RPBE//r2SCAN+rVV10 predicts that the reaction ZrBr* + F* + HBr(g) → ZrBr2* + HF(g) at a top Zr atom (originally bonded to already come out onto the surface, 6.4 Å from its site, and has 6 F) on fluorinated monoclinic ZrO2(-111), with 18.0 F per nm² (in a rebuilt form of the surface, 1.33 nm² cell) (remark: not checked against measurements; a state may be metastable; the surface has many rebuilt forms, and lower ones may exist; the surface is metastable, as it has a lower form) has a reaction energy of the ligand's uptake of 0.38 eV.
r2SCAN+rVV10 predicts that the reaction Zr* + F* + Zn(C2H5)2(g) → Zr(C2H5)* + ZnF(C2H5)(g) at the added Zr atom (originally bonded to 6 F) on β-ZrF4(100) decorated with a single ZrF4 unit (surface unit cell of 1.54 nm²) (remark: not checked against measurements) has a reaction energy of the ligand's uptake of 0.76 eV.
ωB97M-V//r2SCAN+rVV10 gives the reaction La(hfac)* + Hhfac(g) → La(hfac)2* + H* (on O) at a top La atom (originally bonded to 6 O) on adsorbate-free hexagonal La2O3(0001) surface (surface unit cell of 1.20 nm²) (remark: not checked against measurements) a reaction energy of the ligand's uptake of -3.04 eV.
HSE06-D3(BJ)//r2SCAN+rVV10 gives the reaction Hf(OCH3)2* + F* + Si(CH3)3(OCH3)(g) → Hf(OCH3)3* + SiF(CH3)3(g) at a top Hf atom (originally bonded to 5 F and 1 O) on am-HfO2 with 6.7 F per nm² of surface (surface unit cell of 1.19 nm²) (remark: not checked against measurements; one patch of a glass that a learned potential made; the surface is metastable, as it has a lower form) a reaction energy of the ligand's uptake of -0.26 eV.